Simulation summary

[r2SCAN+rVV10] bare (100) face of copper, MoF6 adsorbed, supercell area of 1.01 nm²: shortest distance from the molecule's F to the surface's Cu = 2.02 Å, maximum relative elongation of the molecule's Mo–F bonds on adsorption = 12 %, Bader net charge of the adsorbate = -1.13 e